DFT results

Within GGA-PBEsol, a neutral Se vacancy (VSe) (next to 3 Pb and 3 Sn) in Pb$_3$Sn$_3$S$_4$Se$_2$ [No. 156] (36-atom supercell, referenced to the pure elements) is found to have an energy of formation of 1.95 eV.
A neutral Ir vacancy in WIr3 [Pm-3m] (32-atom cell, W-rich) was studied in GGA-PBEsol, where its energy of formation equals 2.26 eV.
A neutral N vacancy (next to 2 Ga and 2 In) in In2GaN3 [C2221] (24-atom cell, from the pure elements) was studied in GGA-PBEsol, where its energy of formation equals 1.99 eV.
Within r2SCAN meta-GGA, neutral H at an interstitial site ($\mathrm{H_{i}}$) in IrZnGa$_4$ [No. 140] (24-atom supercell, referenced to the pure elements) is found to have an energy of formation of 0.25 eV.